When the band of the antisymmetric Si-C stretch of CH3 bonded to Si (mixed with the rock of CH3 bonded to Si; 2 modes per cell) at the reacting site after the step O-H* + SiMe3(NMe2) → O-SiMe3* + HNMe2 on fully OH-passivated Si(111) (one group on each first-layer atom) (1.2 nm² supercell) is calculated with rev-vdW-DF2 (remark: an idealized termination; the product may have lower forms), the harmonic band position averaged over modes with intensities as weights is 675 cm-1.
We ran DFT-r2SCAN on Be on In's site next to P on In's site in zinc-blende InP (F-43m) (charge +1, Cs symmetry, local vibrational mode: the 12th highest of 14 found about its light atoms, in a phonon gap) (remark: its lab check passed, but had no case like this; further local modes may be missing; the cell may be too small) and found that its mode frequency (harmonic) is 219 cm-1.
When the band of the antisymmetric C-H stretch of CH3 bonded to N (the lower in wavenumber of 2 such; 5 modes per cell) at the reacting site after the step Zr-O-H* + Hf(NMe2)4 → Zr-O-Hf(NMe2)3* + HNMe2 (earlier: ZrCl4 binds at O-H and loses Cl as HCl, then H2O replaces the grafted group's Cl with OH, releasing HCl (three times)) on α-cristobalite SiO2(101) surface with 4.9 single silanol groups per nm² (1.6 nm² supercell) is calculated with r²SCAN+rVV10 (remark: such values missed their lab check in r2SCAN+rVV10; the product may have lower forms), the harmonic band position averaged over modes with intensities as weights is 2977 cm-1, the anharmonic vibrational frequency in the Morse approximation is 2844 cm-1 and the harmonic frequency with H replaced by D is 2205 cm-1.
We ran r²SCAN+rVV10 on the band of the bend of SiH bonded to three Ir (the higher in wavenumber of 2 such; one mode per cell) at the reacting site after the step SiH2Cl* → SiH2* + Cl* (earlier: SiH2Cl2 dissociates at its bond to Cl) on bare Ir(111) (1.0 nm² cell) (remark: such values missed their lab check in r2SCAN+rVV10; one H had left the Si atom beforehand, which the equation doesn't show; the product may have lower forms) and found that its harmonic normal-mode frequency is 600 cm-1.
We ran r²SCAN+rVV10 on the band of the Hf-N stretch of N bonded to two C, Ge and Hf (mixed with the skeletal bend at N bonded to two C, Ge and Hf; skeletal bend at Ge bonded to three Ge and N; one mode per cell) at the reacting site after the step Hf(NMe2)4 → Hf(NMe2)3* + NMe2* on bare Ge(100), with buckled dimers (p(2×2)) (1.3 nm² cell) (remark: the product may have lower forms) and found that its harmonic normal-mode frequency is 493 cm-1 and its harmonic frequency with H replaced by D is 444 cm-1.
When the band of the Ga-N stretch of NH2 bonded to Ga (2 modes per cell) at the reacting site after the step N-H* + HfCl4 → N-HfCl3* + HCl on NH2/H-terminated GaN(10-10) (one NH2 on each surface Ga, one H on each surface N) (1.0 nm² supercell) is calculated with rev-vdW-DF2 (remark: the product may have lower forms), the harmonic band position averaged over modes with intensities as weights is 602 cm-1.
We ran r²SCAN+rVV10 on a gain peak (mostly the rock of CH3 bonded to C) in the infrared difference spectrum (after less before, reacting groups only, field normal to the surface, 20 cm-1 line width) of the step ZnEt2 → ZnEt* + Et* on ruthenium(0001) carrying a quarter monolayer of oxygen in hcp hollows, (2×2) (1.0 nm² supercell) (remark: such values missed their lab check in r2SCAN+rVV10; the product may have lower forms) and found that its harmonic normal-mode frequency is 1159 cm-1.
We ran HSE06 at r²SCAN's lattice on the complex formed by nitrogen substituting for oxygen and germanium substituting for yttrium (NO–GeY) in cubic O3Y2 (charge +1, C1 symmetry, local vibrational mode: the highest of 4) (remark: its lab check passed, but had no case like this) and found that its mode frequency (harmonic) is 677 cm-1.
When the band of the antisymmetric Hf-O stretch of OH bonded to two Hf (mixed with the Hf-F stretch of F bonded to Hf and W; one mode per cell) at the reacting site after the step O-H* + WF6 → O-WF5* + HF on hydroxylated m-HfO2(-111) with 2.3 terminal and 2.3 bridging OH groups per nm² (1.3 nm² supercell) is calculated with DFT-PBEsol (remark: such values missed their lab check in r2SCAN+rVV10; other bonds also changed, which the equation doesn't show; the product may have lower forms; less sure, as it couples to atoms that were held), the harmonic normal-mode frequency is 412 cm-1.
When P on Ge's site in α-quartz GeO2 (P3121) (charge +1, C2 symmetry, local vibrational mode: the 3rd highest of 9) is calculated with DFT-r2SCAN (remark: its lab check passed, but had no case like this), the mode frequency (harmonic) is 1073 cm-1.
We ran r²SCAN+rVV10 on the band of the bend of CH bonded to two C and Ru (mixed with the C-C stretch of CH bonded to two C and Ru; the highest in wavenumber of 4 such; 2 modes per cell) at the reacting site after the step N-H* + RuCp2 → N-Ru(C5H5)* + CpH on (0001) face of beta-Si3N4 carrying 6.0 NH2 sites and 6.0 NH sites per nm² (1.5 nm² supercell) (remark: such values missed their lab check in r2SCAN+rVV10; the product may have lower forms) and found that its harmonic band position averaged over modes with intensities as weights is 1423 cm-1 and its harmonic frequency with H replaced by D is 1300 cm-1.
We ran r²SCAN+rVV10 on the band of the bend of NH bonded to three Al (the lower in wavenumber of 2 such; one mode per cell) at the reacting site after the step O-H* + HfCl4 → O-HfCl3* + HCl on OH/H-terminated AlN(10-10) (one OH on each surface Al, one H on each surface N) (0.9 nm² supercell) (remark: the product may have lower forms) and found that its harmonic normal-mode frequency is 960 cm-1.
We ran PBEsol at r²SCAN's lattice on the complex formed by selenium substituting for arsenic and beryllium substituting for gallium (SeAs–BeGa) in AsGa (charge 0, C3v symmetry, local vibrational mode: the 2nd highest of 2) and found that its harmonic mode frequency ω (64-site supercell, Brillouin zone sampled at one point) is 399 cm-1.
When the complex formed by a zinc vacancy and nitrogen substituting for oxygen (VZn–NO) in OZn (charge +1, C1 symmetry, local vibrational mode: the 3rd highest of 3, in a phonon gap) is calculated with DFT-r2SCAN (remark: its lab check passed, but had no case like this; the defect's name may not fit its relaxed structure), the mode frequency (harmonic) is 313 cm-1, the harmonic vibrational frequency with the defect's ¹⁴N replaced by ¹⁵N is 305 cm-1 and the harmonic frequency with ¹⁸O substituted for ¹⁶O at a nearby O site is 311 cm-1.
We ran r²SCAN+rVV10 on the band of the antisymmetric C-H stretch of CH3 bonded to Mo and Si (2 modes per cell) at the reacting site before the step F* + SiMe3* → SiMe3F (earlier: SiMe3F dissociates at its bond to F) on bare Mo(110) (1.1 nm² cell) (remark: such values missed their lab check in r2SCAN+rVV10) and found that its harmonic band position averaged over modes with intensities as weights is 3102 cm-1, its anharmonic vibrational frequency in the Morse approximation is 2972 cm-1 and its harmonic frequency with H replaced by D is 2299 cm-1.
We ran PBEsol at r²SCAN's lattice on the complex formed by yttrium substituting for zirconium and carbon substituting for oxygen (YZr–CO) in monoclinic O2Zr (charge +3, at a 3-fold site of O, C1 symmetry, local vibrational mode: the 2nd highest of 3, mainly a stretch of O-C) (remark: its lab check passed, but had no case like this) and found that its mode frequency (harmonic) is 1168 cm-1.
When the band of the symmetric C-H stretch of CH3 bonded to Si (3 modes per cell) at the reacting site after the step O-H* + SiMe3(NMe2) → O-SiMe3* + HNMe2 on La2O3(0001) (hexagonal, hydroxylated, 10.0 OH/nm²) (1.2 nm² supercell) is calculated with DFT-PBEsol (remark: such values missed their lab check in r2SCAN+rVV10; one of several forms of this termination; the product may have lower forms), the harmonic band position averaged over modes with intensities as weights is 2929 cm-1.
We ran DFT-PBEsol on the band of the O-H stretch of OH bonded to two Al (3 modes per cell) at the reacting site after the step O-H* + (O)2MoF4* → (O)3MoF3* + HF (earlier: MoF6 binds at O-H and loses F as HF, then the grafted group loses F as HF to another O-H) on hydroxylated alpha-Al2O3 (0001) carrying 15.3 × 10¹⁴ bridging OH/cm² (1.4 nm² supercell) (remark: such values missed their lab check in r2SCAN+rVV10; the product may have lower forms) and found that its harmonic band position averaged over modes with intensities as weights is 3696 cm-1.
We ran DFT-HSE06 on the complex formed by selenium substituting for sulfur and nitrogen substituting for sulfur (SeS–NS) in 2H-MoS2 (2H polytype, at the measured lattice, charge 0, C1 symmetry, local vibrational mode: the highest of 4) and found that its mode frequency (harmonic) is 614 cm-1.
We ran r²SCAN+rVV10 on the band of the C-H stretch of CH bonded to two C and three W (one mode per cell) at the reacting site after the step RuCp2 → Ru(C5H5)* + C5H5* on bare W(110) (1.1 nm² cell) (remark: such values missed their lab check in r2SCAN+rVV10; the product may have lower forms) and found that its harmonic normal-mode frequency is 2893 cm-1, its anharmonic vibrational frequency in the Morse approximation is 2750 cm-1 and its harmonic frequency with H replaced by D is 2134 cm-1.
When the band of the rock of CH3 bonded to Si (mixed with the antisymmetric Si-C stretch of CH3 bonded to Si; the 2nd highest in wavenumber of 3 such; 2 modes per cell) at the reacting site after the step SiMe3(NMe2) → SiMe3* + NMe2* on bare Au(111) (1.2 nm² cell) is calculated with r²SCAN+rVV10 (remark: such values missed their lab check in r2SCAN+rVV10; the real surface's full reconstruction is left out; the product may have lower forms), the harmonic band position averaged over modes with intensities as weights is 743 cm-1.
When the complex formed by hydrogen at an interstitial site and an oxygen vacancy (H_{i}–V_{O}) in zircon-type HfO4Si (charge -2, C1 symmetry, local vibrational mode: the only one) is calculated with DFT-r2SCAN, the mode frequency (harmonic) is 1723 cm-1, the harmonic mode frequency ω (96-site supercell, Brillouin zone sampled at one point) is 1737 cm-1 and the ω_harm (defect H → D) is 1227 cm-1.